Simulation summary

ordered YFe$_2$Si$_{1.5}$Ge$_{0.5}$ [Amm2, orthorhombic], +2.4% biaxial strain in the (001) plane, other dimensions held / r²SCAN / DOS within ~0.2 eV of E$_F$ 0.724 states/eV per atom / energy relative to the unstrained structure 18.64 meV/atom / mean biaxial stress (tension positive) 7.941 GPa
Y2IrSi [Amm2] / mBEEF / DOS within ~0.2 eV of E$_F$ 0.646 states/eV per atom / mean Fermi speed 3.266 10⁵ m/s